Calculated properties

PET-OMat-S+D3(BJ) (machine-learned potential) gives the neutral Mo vacancy (V$_{\mathrm{Mo}}$) (site 2 of 2) in Mo$_3$S$_6$Se$_2$W (P$\bar{6}$m2) (vs. pure elements, 36 atoms/cell) an E$_{form}$ of 6.36 eV. RPBE predicts that a neutral N interstitial in AlB2-type TiB2 (P6/mmm) (24-atom cell, Ti-rich) (remark: doubtful: it includes the strain energy of another functional's geometry) has an E$_{form}$ of 5.23 eV. LDA predicts that a neutral P vacancy (site 2 of 2) in In3Al3P2Sb4 (P3m1) (36-atom cell, from the pure elements) (remark: doubtful: it includes the strain energy of another functional's geometry) has an E$_{form}$ of 2.79 eV. r²SCAN+D3(BJ) predicts that a neutral In-on-Ti antisite (In$_{\mathrm{Ti}}$) in InNTiZr (P$\bar{6}$m2) (vs. pure elements, 32 atoms/cell) has an E$_{form}$ of 3.67 eV. LAK gives a neutral native Ga interstitial (Ga$_{\mathrm{i}}$) in zinc-blende GaP (F$\bar{4}$3m) (32-atom supercell, P-rich conditions) (remark: doubtful: it includes the strain energy of another functional's geometry) an E$_{form}$ of 6.19 eV. PBEsol predicts that a neutral Hf vacancy (site 2 of 4) in Hf8N5 (P-4m2) (26-atom cell, Hf-rich) has an E$_{form}$ of 3.08 eV. PBE gives the neutral N vacancy (V$_{\mathrm{N}}$) (next to 1 Al and 5 Sc) in Al$_2$N$_5$Sc$_3$ (C2/m) (vs. pure elements, 30 atoms/cell) (remark: doubtful: it includes the strain energy of another functional's geometry) an E$_{form}$ of 3.54 eV. PBEsol gives a neutral N vacancy (next to 1 Sn and 3 Zn) in ZnSnN2 (R3m) (28-atom cell, from the pure elements) an E$_{form}$ of 0.03 eV. PBEsol gives the neutral Si vacancy (V$_{\mathrm{Si}}$) (site 2 of 3) in C$_2$HfSi (P3m1) (vs. pure elements, 36 atoms/cell) an E$_{form}$ of 6.58 eV. PET-OMat-S+D3(BJ) (machine-learned potential) predicts that the neutral Ga vacancy (V$_{\mathrm{Ga}}$) (site 1 of 3) in AlAs$_2$Ga (P3m1) (vs. pure elements, 36 atoms/cell) has an E$_{form}$ of 3.23 eV. PBE predicts that a neutral native Li interstitial (Li$_{\mathrm{i}}$) in Li$_{16}$N$_8$Nb$_2$O (R$\bar{3}$) (vs. pure elements, 27 atoms/cell) has an E$_{form}$ of 2.43 eV. revTPSS gives the neutral O vacancy (V$_{\mathrm{O}}$) (next to 1 Sb) in LiNa$_2$O$_4$Sb (P$\bar{6}$m2) (biaxially strained by -1% in the (0001) plane (ordered-cell indices), supercell of 32 atoms, chemical potentials of the pure elements) (remark: doubtful: it includes the strain energy of another functional's geometry) an E$_{form}$ of 1.21 eV. PBE gives a neutral Ge-on-S antisite in Ge4STe3 (Cm) (32-atom cell, from the pure elements) an E$_{form}$ of 1.47 eV. PBEsol predicts that the neutral O vacancy (V$_{\mathrm{O}}$) (site 6 of 6) in AlGa$_3$O$_6$ (Cm) (vs. pure elements, 30 atoms/cell) has an E$_{form}$ of 4.98 eV. PBEsol gives a neutral native O interstitial (O$_{\mathrm{i}}$) in delafossite CuInO$_2$ (R$\bar{3}$m) (vs. pure elements, 28 atoms/cell) an E$_{form}$ of -0.41 eV. MACE-MPA-0 (machine-learned potential) predicts that the neutral N vacancy (V$_{\mathrm{N}}$) in Fe$_7$MnN$_2$ (P4/mmm) (vs. pure elements, 40 atoms/cell) has an E$_{form}$ of 1.04 eV. MACE-MPA-0 (machine-learned potential) gives a neutral Co-on-Ni antisite (Co$_{\mathrm{Ni}}$) in Co$_2$NiS$_4$ (I4$_1$/amd) (vs. pure elements, 28 atoms/cell) an E$_{form}$ of 0.12 eV. PBE predicts that a neutral native As interstitial (As$_{\mathrm{i}}$) in AsIn$_2$P (P$\bar{4}$m2) (vs. pure elements, 32 atoms/cell) has an E$_{form}$ of 2.61 eV. PBEsol predicts that the neutral Mo vacancy (V$_{\mathrm{Mo}}$) in HfMo$_4$Zr (F$\bar{4}$3m) (vs. pure elements, 24 atoms/cell) has an E$_{form}$ of 3.43 eV. LDA predicts that the neutral Ga vacancy (V$_{\mathrm{Ga}}$) (site 2 of 2) in 3R-GaSe (28-atom supercell at -1% equibiaxial strain parallel to (0001), Ga-rich growth conditions) (remark: doubtful: it includes the strain energy of another functional's geometry) has an E$_{form}$ of 2.44 eV. PBE gives the neutral Se vacancy (V$_{\mathrm{Se}}$) (next to 1 Cd and 3 Hg) in Cd$_2$HgSe$_4$Zn (P3m1) (vs. pure elements, 32 atoms/cell) an E$_{form}$ of 1.41 eV. PET-OMAD-S (machine-learned potential) gives the neutral vanadium vacancy (Vac$_{\mathrm{V}}$) in HfN$_2$V (P3m1) (biaxially strained by +2.4% in the (0001) plane, supercell of 36 atoms, pure-element chemical potentials) an E$_{form}$ of 2.94 eV. PBE+D3(BJ) gives the neutral Mo vacancy (V$_{\mathrm{Mo}}$) (site 2 of 4) in Mo$_4$S$_3$Se$_4$Te (P3m1) (vs. pure elements, 48 atoms/cell) an E$_{form}$ of 5.63 eV. r²SCAN gives the neutral Hf vacancy (V$_{\mathrm{Hf}}$) in HfSi$_2$Ta (P4/mmm) (vs. pure elements, 32 atoms/cell) an E$_{form}$ of 3.04 eV.